Computed values

Compound	Space group	Functional	Electron-phonon coupling parameter	300 K electron mean free path [nm]
cubic LiMgCuSn	F-43m	r²SCAN	0.221	20.40
RuPtP	F-43m	r²SCAN	0.225	20.34
CaLaAu2	Fm-3m	r²SCAN	0.500	5.453
CrB-type NiB	-	r²SCAN	0.228	12.20